DFT results

| Compound | Symmetry | System | Method | Remark | Result |
|---|---|---|---|---|---|
| intermetallic Ti3Au | #63 | - | PET-OMAD-S (machine-learned potential) | - | E_form -0.29 eV/atom |
| GaScO3 (gallium scandium oxide) | #161 | - | PBEsol | - | calculated energy band gap 3.91 eV |
| MoCoRh5Pb | Pmmm | - | r2SCAN | without LO-TO splitting | highest Γ-point phonon frequency 242 cm^-1 |
| Zn2SeCl2 | #164 | on the lattice of Zn2SCl2 | r²SCAN+D3(BJ) | without LO-TO splitting | highest Γ-point phonon frequency 284 cm^-1 |
| Y2Ta2GeSi | #99 | - | PBEsol | without LO-TO splitting | highest Γ-point phonon frequency 308 cm^-1 |
| In2CdF4 (indium cadmium fluoride) | #139 | - | vdW-DF-cx | - | bulk modulus 33 GPa |
| AgIn3As2S2 | #115 | at 1.5 GPa | r2SCAN | - | lowest Γ-point phonon frequency excluding acoustic modes (imaginary reported as negative) 29.98 cm^-1 |
| InAl3N4 | Pm | - | PBEsol | - | aggregate compressional wave velocity VP 8.305 km s⁻¹; transverse acoustic velocity vT in polycrystalline form 4.622 km s⁻¹; Debye temperature from elastic constants 676.7 K |